{"formula": "amorphous In-Ga-Zn oxide (In:Ga:Zn = 4:1:1)", "case": "O atom (bonded to 1 In and 3 Zn; 2.60 Å from the defect) at interstitial H (charge -1; as H on metal; nearest metals Zn at 1.7 Å, Ga at 1.7 Å, Zn at 2.3 Å, Zn at 2.7 Å and Ga at 3.1 Å)", "xc": "LAK on r2SCAN geometries", "remark": "such values missed their lab check; a learned potential made the glass; usually not the lowest form at this charge", "quadrupole coupling C_Q of ¹⁷O [MHz]": 2.02}
{"formula": "interstitial oxygen impurity at the Σ17 asymmetric grain boundary (1 -5 5)/(-7 -1 1) in body-centred cubic molybdenum, misorientation angle 61.9°", "case": "site at rank 13 of 60 in descending stability according to a machine-learned interatomic potential, solute atoms per area 0.71 nm⁻²", "xc": "LAK + Landauer transport", "remark": "the same calculation in r2SCAN missed its lab check on pure metals' clean boundaries", "specific resistance added to the clean boundary's [fΩ m²]": 0.045, "specific resistance [fΩ m²]": 1.07, "mean electron reflection probability (incident from the (1 -5 5) grain) [%]": 54.1, "mean electron reflection probability (incident from the (-7 -1 1) grain) [%]": 56.8, "Landauer conductance per area [×10¹⁵ S/m²]": 0.5185}
{"formula": "rutile GeO2", "case": "boron interstitial, under the most favourable growth conditions for the dopant, Δμ_B = -2.26 eV relative to the elemental phase", "xc": "r2SCAN with HSE06 band edges", "remark": "a lower state may be missing; not checked against measurements", "formation energy with Fermi level at valence band top (charge +1) [eV]": 1.75}
{"formula": "reaction Ru(cymene)(chd)* → Ru(cyclo[C(C(CH3)2)CHCHC(CH3)CHCH])(chd)* + H* on Ru(0001) precovered with 5.7 NH per nm²", "case": "1.59 nm² cell, chd: 1,3-cyclohexadiene, cymene: p-cymene", "xc": "harmonic transition-state theory on r2SCAN+rVV10//rev-vdW-DF2", "remark": "the same calculation in rev-vdW-DF2 missed its lab check on clean surfaces' barriers; the barrier may be too high, as the path starts above the reactants' lowest state; may be too fast, as any rise to the separated fragments isn't counted", "log10 of the forward rate constant in s⁻¹ (200 °C)": 8.1, "log10 of the forward rate constant in s⁻¹ (300 °C)": 8.9, "log10 of the forward rate constant in s⁻¹ (400 °C)": 9.5}
{"formula": "nickel (111) surface with adsorbed HCOO", "case": "0.85 nm² surface supercell", "xc": "r2SCAN+rVV10//rev-vdW-DF2", "remark": "not checked against measurements", "mean formation energy per adsorbate (8.3 per nm², against H2O(g), CH4(g) and H2(g)) [eV]": 1.21, "mean formation energy per adsorbate (9.4 per nm², against H2O(g), CH4(g) and H2(g)) [eV]": 1.39}
{"formula": "Ga8CoY2", "sg": "P4/mmm", "case": "crystal structure from r2SCAN", "xc": "HSE06", "ballistic conductance per area (across the (001) plane) [×10¹⁵ S/m²]": 0.331, "ballistic conductance per area (across the (100) plane) [×10¹⁵ S/m²]": 0.587, "ballistic conductance per area (across the (110) plane) [×10¹⁵ S/m²]": 0.614, "ballistic conductance per area (across the (101) plane) [×10¹⁵ S/m²]": 0.567, "ballistic conductance per area (across the (111) plane) [×10¹⁵ S/m²]": 0.598}
{"formula": "interstitial O at the Σ5 (210)[001] symmetric tilt grain boundary in fcc Cu", "case": "one O atom per 0.14 nm² of GB area, tension normal to the GB at 0 K, lateral lattice parameters fixed, 30-site bicrystal, minimum width 3.6 Å, GB spacing 12 Å, strain relative to the length of the clean bicrystal", "xc": "r2SCAN", "remark": "not fully relaxed", "radius of the largest void, to the nearest nucleus (at 15% strain) [Å]": 2.3, "largest lateral slip between neighbouring atoms (at 15% strain) [Å]": 2.6}
{"formula": "aqueous [Mn(HPO4)(H2O)5]", "case": "octahedral, sextet, ligand bound by 1 phosphoryl O, protonated at phosphoryl O; ligand, in any protonation state: phosphate", "xc": "B3LYP-D4/C-PCM with 12 explicit outer waters", "mean bond length from Mn to the ligand's phosphoryl O [Å]": 2.128, "mean bond length from Mn to water [Å]": 2.241, "number of hydrogen bonds donated to the outer waters": 9, "number of hydrogen bonds accepted from the outer waters": 6}
{"formula": "gas-phase dissociative ionization e⁻ + ZrF4(NMe3) → ZrF3(NMe3) + F⁺ + 2 e⁻", "xc": "PBE0-D3(BJ)//ωB97X-D3(BJ)", "remark": "not checked against measurements", "thermochemical threshold energy at 0 K [eV]": 24.04}
{"formula": "V_O + H near the interface of a-Al2O3 on bixbyite In2O3(001)", "case": "a-Al2O3 side of interface 1, d = 1.9 Å", "xc": "r2SCAN", "remark": "one site in one model; shallow levels aren't counted; the passivant doesn't stay bonded at the defect; includes a wider rearrangement of the stack; its depth differs with its charge", "stable charge across the gap of bixbyite In2O3 [e]": 3}
{"formula": "slab of Si(110) whose top-layer atoms are each capped with one H", "case": "etch step (*Si)(*SiH)SiF2 + H2O(g) → (*SiH)SiF2(OH) + *SiH (H2O breaking the Si-Si back bond; once the site has reacted with 1 HF), 1.25 nm² supercell", "xc": "r2SCAN+rVV10", "Si-O distance at the transition state (a bond that the reaction forms) [Å]": 1.86, "Si-H distance at the transition state (a bond that the reaction forms) [Å]": 2.28, "O-H distance at the transition state (a bond that the reaction breaks) [Å]": 1.01, "Si-Si distance at the transition state (a bond that the reaction breaks) [Å]": 3.20}
{"formula": "the reaction Al(CH3)* + H* → Al* + CH4* on Rh(211)", "xc": "harmonic transition-state theory on RPBE//rev-vdW-DF2", "log10 of the forward rate constant in s⁻¹ (200 °C, per site at unit coverages)": -0.4, "log10 of the forward rate constant in s⁻¹ (300 °C, per site at unit coverages)": 1.8, "log10 of the forward rate constant in s⁻¹ (400 °C, per site at unit coverages)": 3.4, "log10 of the backward rate constant in s⁻¹ (300 °C, per site at unit coverages)": 4.3}